Simulation summary

## IrV in Pm-3m
r2SCAN results
formation energy: -0.36 eV per atom

## Li13Mn17O40 in P-1
r2SCAN+U results
formation energy: -2.06 eV per atom

## AlCu4P2 in R-3m
r2SCAN+rVV10 results
formation energy: -0.04 eV per atom

## Cu3AlO6 in C2/m
r2SCAN+U results
formation energy: -1.21 eV per atom

## SrLa2ZnO5 in P4/ncc
r2SCAN results
formation energy: -3.05 eV per atom

## Ba3Bi4RhSc in C2/m
r2SCAN results
formation energy: -0.87 eV per atom

## MnO4V2 in I4_1/a
r2SCAN+U results
formation energy: -2.42 eV per atom

## As3CoCr2V in C2/m
r2SCAN+rVV10 results
formation energy: -0.34 eV per atom